At the PBEsol+DMFT level, MgTi$_3$N in No. 221 (cell parameters taken from MgZr$_3$N) shows a calculated bandgap of 0.00 eV.